First-principles data

compound; space group; theory; remark; enthalpy of mixing ΔH_mix from the Fm-3m end members CdO and MgO [meV atom⁻¹]
ordered Mg0.75Cd0.25O; Pm-3m; HSE; doubtful: it includes the strain energy of another functional's geometry; 143.3
MgCd3O4; Pm-3m; MACE-MPA-0 (machine-learned potential); doubtful: the cell and its end members may not have kept one structure; 85.46